[HSE06] olivine-type beryllium aluminium oxide: static dielectric constant = 8.8 [experiment: static permittivity 8.93 (chrysoberyl)]
[PBEsol] La3S4 (I-43d): isotropic shear modulus = 37.5 GPa, isotropic Young's modulus = 98.2 GPa, isotropic Poisson's ratio = 0.310, elastic constant C11 = 138 GPa, elastic constant C12 = 60.0 GPa, elastic constant C13 = 60.0 GPa